Within LDA+U, neutral interstitial hydrogen (H_i) in Ca1 Mn1 O1 S1 (Cmc21, #36) (32-atom cell) (remark: not the ground state) is found to have a total spin moment ms of the cell of 39 μ_B and a largest single-site spin moment (m_max) of 4.540 μ_B.
Neutral interstitial hydrogen (H_i) in As1 Cr1 Se1 (P213, #198) (24-atom cell) was studied in DFT (r2SCAN), where its total spin moment ms of the cell equals 23 μ_B.
Molybdenum replacing tin (Mo_Sn) in alpha-tin(II) sulfide (Pnma, #62) (1 in 16) was studied in DFT (PBEsol) (remark: doubtful: it relaxed to a cell whose proportions differ from the given one's by over 8%), where its total spin moment ms of the cell equals 2.778 μ_B and its largest single-site spin moment (m_max) equals 1.667 μ_B.
Bi substituting for Nb in GdNbO4 (C2/c) (1 in 4) was studied in DFT (PBEsol), where its total spin moment ms of the cell equals 28 μ_B and its largest single-site spin moment (m_max) equals 6.870 μ_B.
Within DFT (PBEsol), fluorine replacing oxygen (F_O) (site 2 of 3) in Ni3V2O8 (nickel orthovanadate) (Cmce, #64) (1 in 16) is found to have a total spin moment ms of the cell of 11 μ_B and a largest single-site spin moment (m_max) of 1.457 μ_B.
Within DFT (LDA), neutral interstitial hydrogen (H_i) in Cl6 Na2 Pb1 Sr1 (R3, #146) (40-atom cell) is found to have a total spin moment ms of the cell of 1 μ_B and a largest single-site spin moment (m_max) of 0.485 μ_B.
Within r2SCAN+rVV10, Bi substituting for Cr (site 2 of 2) in RbCrCl3 (C2/c) (1 in 8) (remark: not the ground state) is found to have a total spin moment ms of the cell of 29 μ_B and a largest single-site spin moment (m_max) of 3.582 μ_B.
Ga substituting for Be in SrBeF4 (P21/c) (1 in 8) was studied in DFT (r2SCAN), where its total spin moment ms of the cell equals 1 μ_B.